Q: What does PBEsol give for ordered InP₀.₅As₀.₅ (space group Pm)?
A: The unit cell dimension a is 7.309 angstrom, the unit-cell parameter b is 4.225 angstrom and the c-axis lattice parameter is 10.34 angstrom.